Calculated properties

## NbNi2Si (Fm-3m)
DFT-PBEsol results
formation energy: -0.41 eV per atom